First-principles data

With PBEsol on HSE06 geometries, we obtain for Se on O's site in monoclinic ZrO2 in P21/c (charge -1, spin 1/2, on the O site with 3 Zr at a mean 2.09 Å, about C1 symmetry, nucleus: Zr with 7 O at 2.06 to 2.29 Å, 3.13 Å from the atom with the most spin) (remark: hardly checked against measurements for such a metal; the orbital term is left out, and may be large; the isotropic part lacks core polarization) a ⁹¹Zr anisotropic hyperfine coupling constant b (A∥ = a + 2b) of -6.30 MHz.
Calculations on the band of the Si-H stretch of SiH bonded to two Ge and Si (2 modes per cell) at the reacting site before the step H* + H* → H2(g) (at the two atoms of one dimer (Si-H and Si-H)) on otherwise clean Si0.25Ge0.75(001)-2×1 (2.5 nm² cell) with DFT (PBEsol) yield an average length of the stretching bonds of 1.507 Å.
Calculations on an O atom (bonded to 4 Zn; 2.90 Å from the defect) at interstitial H (charge -1; as a hydroxyl; nearest metals Zn at 2.2 Å, Zn at 2.3 Å, Zn at 2.3 Å, Zn at 2.4 Å and Zn at 2.5 Å) in amorphous Ga-Zn oxide (Ga:Zn = 1:5) with r2SCAN meta-GGA (remark: such values missed their lab check; a learned potential made the glass; it may ionize in a larger cell; metals trap two of the electrons, and in HSE06 such forms are almost never as stable as charge +1) yield a ¹⁷O QCC (C_Q) of 3.06 MHz and a quadrupolar asymmetry parameter ηQ of 0.81.
Calculations on an I atom (in I3Ti; bonded to Ti) of reacted TiI4 (split into I3Ti (on Co and Si) and I (on Co and Si)) on bare CoSi2(111), ending in a Si-Co-Si trilayer (coverage 0.91 per nm²) with RPBE ΔSCF on r2SCAN+rVV10 geometries (remark: its lab check passed, but had no case like this; other products may be lower) yield an I 3d5/2 core-level binding energy (CLBE, Fermi-level reference, aligned to one measured peak) of 618.75 eV.
Calculations on AlH(CH3)2 adsorbed on Al/Rh-terminated RhAl(110) precovered with 3.0 PF3 per nm² (1.01 nm² cell) with RPBE//rev-vdW-DF2 (remark: the same calculation in rev-vdW-DF2 missed its lab check on clean surfaces; a bond is so stretched that an adsorbate may be little more than its pieces) yield an adsorption energy difference from the bare surface (positive if weaker) of 0.61 eV.
Calculations on an F atom (bonded to Pt of the surface; one of 2 alike) of reacted F2 (split into 2 × F (on Pt)) on bare Pt(111) (coverage 0.94 per nm²) with r2SCAN ΔSCF on r2SCAN+rVV10 geometries (remark: not checked against measurements; other products may be lower) yield a F 1s XPS BE shift (ref. F bonded to F in F2 gas, adsorbate-free surface WF added) of -9.70 eV, an initial-state part of the F 1s XPS chemical shift relative to fluorine bonded to one neighboring fluorine in F2 vapor (work function of the surface before adsorption added) of -4.37 eV and a F 1s binding-energy shift due to final-state effects (relative to F bonded to F in F2 gas, with the adsorbate-free surface's work function added) of -5.33 eV.
Calculations on W diffusion along the Σ7 (21-30)[0001] symmetric tilt grain boundary in hcp Ru with r2SCAN meta-GGA (remark: this method missed its lab check; may depend on the cell's width) yield an activation energy in the easiest direction minus the bulk value of -2.58 eV and an activation enthalpy of s·δ·Dgb relative to volume diffusion, lowest-energy direction of -2.92 eV.
With r2SCAN+rVV10, we obtain for the etch step (*Si)(*SiH)2Si• + CH2F2(g) → (*Si)(*SiH)2SiF + CH2F(g) (the dangling bond taking F from CH2F2) on H/Si(110) at a coverage of one H on every top-layer Si atom (lateral cell size: 1.25 nm²) (remark: its k-points omit Γ, so the gap may be too wide) a highest occupied level of the slab relative to the vacuum level before reaction of -5.07 eV, a lowest unoccupied level of the slab relative to the vacuum level before reaction of -3.87 eV and a highest occupied orbital energy ε_HOMO of the slab relative to E_vac (post-step, any volatile product removed) of -5.45 eV.
With HSE06 hybrid DFT, we obtain for the Ca_Al–Zn_Al pair in alpha-Al2O3 (lowest-energy configuration for each charge state) (remark: the pair may not be bound; not checked against measurements) a ΔE_form at ε_vol = -1.5% (hydrostatic), q = -2, EF at VBM of 482 meV, a ΔE_form at ε_vol = +1.5% (hydrostatic), q = -2, EF at VBM of -476 meV, an E_form(ε_biax = -2%) − E_form(ε_biax = 0), (001) plane, q = -2, EF = EV of 986 meV, an E_form(ε_biax = +2%) − E_form(ε_biax = 0), (001) plane, q = -2, EF = EV of -1413 meV, a formation energy at -1% strain under [100] uniaxial stress relative to the unstrained crystal, charge state -2, energetically most favourable orientation, Fermi level at the valence band maximum of 150 meV and a formation energy at +1% strain under [100] uniaxial stress relative to the unstrained crystal, charge state -2, energetically most favourable orientation, Fermi level at the valence band maximum of -269 meV.
Calculations on the reaction AlCl3* → AlCl2* + Cl* on Al/Ir-terminated IrAl(110) precovered with 9.8 F per nm² (1.02 nm² cell) with harmonic transition-state theory on optB88-vdW//rev-vdW-DF2 (remark: the same calculation in rev-vdW-DF2 missed its lab check on clean surfaces' barriers; the layer has a lower arrangement that the search missed; the surface itself rearranges; counts from the reactant's rearranged layer; the search may have missed a lower arrangement of the layer; may include a further rebuilding of the surface; any barrier to entering the layer is left out; may be too fast, as any rise to the separated fragments isn't counted) yield a log10 γ (reaction probability per gas-phase collision with the surface, no blocking by the layer, 300 °C) of 0.0.
With harmonic transition-state theory on RPBE//rev-vdW-DF2, we obtain for the reaction SiH3N(CH3)2* → N(CH3)2* + SiH3* on Si-terminated tetragonal MoSi2(112) precovered with 4.0 N(CH3)2 per nm² (periodic surface cell of 1.24 square nanometres) (remark: the surface itself rearranges; DFT didn't follow the whole path; may be too fast, as any rise to the separated fragments isn't counted; the reactant is unbound in this method, so this means little) a log10 k_fwd (s⁻¹) at 200 °C of -25.1, a log10 k_fwd (s⁻¹) at 300 °C of -19.0 and a log10 k_fwd (s⁻¹) at 400 °C of -14.7.
With rev-vdW-DF2, we obtain for two P-for-Se substitutions on adjacent sites of one Se plane in free-standing 2H-phase monolayer WSe2 (remark: a lower bound, as the guest's own compounds aren't counted; not checked against measurements) a formation energy of the defect in its neutral state, W-rich, with P from black P of 1.20 eV and a formation energy of the defect in its neutral state, Se-rich, with P from black P of 2.68 eV.
Calculations on Ba-substituted Pbca Hf0.5Zr0.5O2 (antipolar orthorhombic), Ba/(all cations) = 3.12%, compensating O vacancy site fraction = 1.56% (εxx = εyy = +3% referred to the polar phase's (111) plane, this phase's own lowest-energy orientation, one SQS realization, Zr16Hf15BaO63) with DFT-LDA (remark: not checked against measurements) yield a ΔE relative to the polar Pca2_1 film of 1.4 meV per formula unit.
Calculations on an O atom (bonded to 2 Si at 1.61 to 1.62 Å with an angle of 122°; 3.4 Å from the defect's centre; 1.7 Å into the amorphous SiO2 from the interface) at interstitial H (charge -1; 3.8 Å into the amorphous SiO2 from the interface) in a stack of amorphous Al2O3 film on amorphous SiO2 with PBEsol ΔSCF on HSE06 geometries (remark: atoms' shifts narrowly missed their lab check; one small model of the interface; atoms move off their sites; includes this model's interface dipole; not converged with the cell's size) yield an O 1s binding energy shift relative to the average inside the defect-free amorphous Al2O3 of -0.42 eV and an initial-state term of the O 1s XPS chemical shift, measured from the mean peak position within the amorphous Al2O3 layer of the model without the defect of -0.94 eV.
With HSE06 hybrid DFT, we obtain for a Ru_Al center in AlN (charge +2, spin 1/2, about Cs symmetry, nucleus: N with 3 Al at 1.95 to 1.96 Å and 1 Ru at 1.96 Å, 1.96 Å from the atom with the most spin) a ¹⁴N isotropic hyperfine coupling constant of 0.07 MHz, a dipolar hyperfine coupling T of ¹⁴N (A∥ = A_iso + 2T) of 4.02 MHz, a ¹⁴N nuclear quadrupole coupling constant of 2.63 MHz, an electric field gradient asymmetry parameter of 0.52, a Voronoi spin population of the atom of 0.052 electrons and a spin-up minus spin-down s occupation in the atom's PAW sphere of 0.001 electrons.
Calculations on an O atom (neighbours In at 2.16 Å (which has 6 O), In at 2.16 Å (6 O), In at 2.18 Å (6 O), In at 2.19 Å (5 O); 3.65 Å from the defect) at an O vacancy (charge +2; the missing O was bonded to 2 In and 1 Ga; nearest metals Ga at 2.1 Å, In at 2.4 Å, In at 2.4 Å, Zn at 2.9 Å and In at 3.5 Å) in amorphous 10:1:1 indium-gallium-zinc oxide with HSE06 on r2SCAN geometries (remark: such values missed their lab check; a learned potential made the glass) yield a ¹⁷O QCC (C_Q) of 0.65 MHz and a quadrupolar asymmetry parameter ηQ of 0.07.
With rev-vdW-DF2, we obtain for c-[CH(O)CHCH2CH2CHCH]* + O* → c-[CH(O)CHCHCH2CHCH]* + OH* on Ir(100) a C-H bond length in the transition state (breaking bond) of 1.38 Å, a d(H–O) at the transition state for the incipient bond of 1.17 Å, a ν_imag of the transition state (magnitude, slab frozen) of 1223 cm-1, a transition-state net Bader charge of the adsorbate of -1.04 e and a ZPE(TS) − ZPE(reactant state) of -0.19 eV.
With r2SCAN meta-GGA, we obtain for a Ga atom (bonded to 5 O; 3.92 Å from the defect) at an O vacancy with one H 3.6 Å away (charge -1; as H on metal; the missing O was bonded to 1 Ga and 3 Zn; the metals nearest to the vacant site are Zn at 1.2 Å, Ga at 1.6 Å, Zn at 2.4 Å, Ga at 3.0 Å and Ga at 3.5 Å) in amorphous 1:3:2 indium-gallium-zinc oxide (remark: such values missed their lab check; a learned potential made the glass; metals trap two of the electrons, and in HSE06 such forms are almost never as stable as charge +1) a ⁷¹Ga NMR quadrupolar coupling parameter C_Q of -11.7 MHz and a quadrupolar asymmetry parameter ηQ of 0.64.
Calculations on an O atom (bonded to 4 Zn; 3.78 Å from the defect) at interstitial H (charge +1; as a hydroxyl; nearest metals Zn at 2.2 Å, Zn at 2.4 Å, Zn at 2.5 Å, Zn at 2.6 Å and Zn at 3.0 Å) in amorphous In-Zn oxide (In:Zn = 1:5) with HSE06 on r2SCAN geometries (remark: such values missed their lab check; a learned potential made the glass; includes a lasting rearrangement of the glass) yield a ¹⁷O QCC (C_Q) of 0.92 MHz.
Calculations on Ni(cyclo[CCHCHCHCH]) adsorbed on Si-terminated NiSi2(111) precovered with 15.6 Ni per nm² (periodic surface cell of 1.15 square nanometres) with rev-vdW-DF2 yield a net Bader charge of the adsorbate of -0.45 e, a ΔΦ (after minus before adsorption) of -0.40 eV and a highest-frequency harmonic mode of the adsorbate of 3111 cm-1.
Calculations on the P-4m2 phase of InAlP2 with magnesium substituted for 6.25% of its indium atoms (6.8×10²⁰ dopants per cm³) (long-range-ordered alloy, regularly spaced neutral dopants, constrained to the pristine r2SCAN cell, no SO coupling) with r2SCAN meta-GGA (remark: not checked against measurements) yield an EV − EF (undoped host with the same number of holes in jellium) of 0.211 eV.
With HSE06-D3(BJ) on r2SCAN+rVV10 geometries, we obtain for monolayer GaSe-type AlSe on a polar monolayer of CuInP2Se6 (√3×√3 on 1×1 cells, rotated by 30°, the polar layer strained to fit, the polar layer's dipole towards GaSe-type AlSe, which lies on its side with the Cu) (remark: not checked against measurements) a change in electrostatic potential from the vacuum below to the vacuum above of 0.367 V.
With harmonic transition-state theory on r2SCAN+rVV10//rev-vdW-DF2, we obtain for the reaction CH3* → CH2* + H* on Si-terminated C54-TiSi2(111) precovered with 10.3 CH3 per nm² (periodic surface cell of 1.36 square nanometres) (remark: the same calculation in rev-vdW-DF2 missed its lab check on clean surfaces' barriers; the surface itself rearranges; the layer rearranges into a lower form than its reference; the layer has a lower arrangement that the search missed; counts from the reactant's rearranged layer; may include a further rebuilding of the surface) a log10 k_fwd (s⁻¹) at 200 °C of 3.8, a log10 k_fwd (s⁻¹) at 300 °C of 5.4 and a log10 k_fwd (s⁻¹) at 400 °C of 6.6.
Calculations on the L12 Al3Sc(111) / 4 atomic planes of Mo2N (fcc metal with ordered N in half of its octahedral holes)(001) / L12 Al3Sc(111) junction (listed from the bottom up, matched at 3:5:3 surface cells, strained by up to 2.6%, close-packed rows parallel, the two leads twinned) with PBEsol + Landauer transport (remark: the same calculation in r2SCAN missed its lab check on sharp joins of pure metals; an idealized interface) yield a RA of 4.64 fΩ m², a mean electron reflectance of 71.7 % and an area-normalised Landauer conductance, G/A of 0.1544 ×10¹⁵ S/m².
Calculations on the P_Si–P_Si pair in alpha-quartz SiO2 in #154 (net spin moment: 0 μB for charge +2, 1 μB for charge +1) with HISS (remark: one charge is never the lowest (negative U); the pair isn't bound at some charges; one vibration describes it poorly; such values missed their lab check) yield a Huang–Rhys factor in charge state +2, starting from the geometry of charge state +1 of 100, an effective harmonic phonon energy of the q = +2 potential energy curve in the +2/+1 configuration coordinate diagram of 38 meV, an effective harmonic phonon energy of the q = +1 potential energy curve in the +2/+1 configuration coordinate diagram of 36 meV and a spectral width of the emission at T = 0 K (h⁺ capture, initial q = +1) of 0.81 eV.
With HSE06 hybrid DFT, we obtain for the Al_C–O_C pair in diamond (C) (charge -2, spin 1/2, about C1 symmetry, nucleus: C with 4 C at 1.53 to 1.55 Å, 2.31 Å from the atom with the most spin) a smallest-magnitude principal value of the ¹³C hyperfine tensor of 53.4 MHz, a ¹³C hyperfine tensor eigenvalue with the second-largest absolute value of 53.5 MHz, an A(¹³C) principal value (largest in magnitude) of 68.0 MHz and a core contribution to A_iso(¹³C) of -3.70 MHz.
With DD-PBE0 on HSE06 geometries, we obtain for the C_B–V_B pair in BN in #216 (charge +1, spin 3/2, about Cs symmetry, nucleus: N with 3 B at 1.53 Å, with the most spin) a ¹⁴N isotropic hyperfine coupling constant of 15.2 MHz, a dipolar hyperfine coupling T of ¹⁴N (A∥ = A_iso + 2T) of 12.0 MHz, a ¹⁴N nuclear quadrupole coupling constant of 2.90 MHz and a Voronoi spin population of the atom of 0.685 electrons.
With r2SCAN meta-GGA, we obtain for an O atom (bonded to 1 In and 2 Ga; to 2 Ga without the defect; 3.70 Å from the defect) at interstitial H (charge +1; as a hydroxyl; nearest metals Ga at 2.2 Å, In at 2.6 Å, In at 3.0 Å, Ga at 3.1 Å and In at 3.2 Å) in amorphous oxide of In and Ga in the atomic ratio 3:1 (remark: not checked against measurements; a learned potential made the glass; without the cell's charged background, about 0.2 eV higher per unit of positive charge; with the core hole its sign may differ) an O 1s binding energy shift in the initial-state approximation, relative to the O mean in the pristine film of 0.16 eV and an initial-state ΔBE(O 1s) vs. the same atom without the defect of 0.33 eV.
With TASK on r2SCAN geometries, we obtain for α-phase Ga2O3 (space group R-3c) with 3.12% of the Ga atoms replaced by Hf (1.3×10²¹ cm⁻³) (periodic charge-neutral doping, pristine r2SCAN lattice constants, SOC not included) (remark: the same calculation in HSE06 missed its lab check) a theoretical Eg(doped) − Eg(undoped), taken between host-like band edges of 0.092 eV.
Calculations on an Ni atom dissolved interstitially in amorphous GeSe (for q = 0, averaged over cells with only the lowest-energy site of each counted) with r2SCAN meta-GGA (remark: a learned potential made the glass) yield a Ni Bader charge of -0.01 e and a total magnetization of 0.0 Bohr magnetons.
Calculations on diffusion of the interstitial C along the coincidence interface of tetragonal MoSi2(110) with Si-terminated 3C-SiC(111) (matched at 4:9 surface cells, rotated by 0.1°, SiC strained by -2% and -2.3%) with r2SCAN meta-GGA (remark: this method missed its lab check; an idealized interface) yield a segregation energy relative to the same defect in bulk MoSi2 (negative = favourable) of -4.67 eV.
Calculations on interstitial H in amorphous In-W oxide (In:W = 14:1) (156-atom sample no. 2) with HISS + transition-state theory with r2SCAN prefactors (remark: a learned potential made the glass; the activation energy is too high, to judge by measurements on In-Ga-Zn oxides) yield an activation energy of the defect diffusion coefficient, charge +1, 100–400 °C of 1.10 eV and a log10 of the diffusion pre-exponential factor D0 in cm²/s, charge state +1, 100 to 400 °C of -0.9.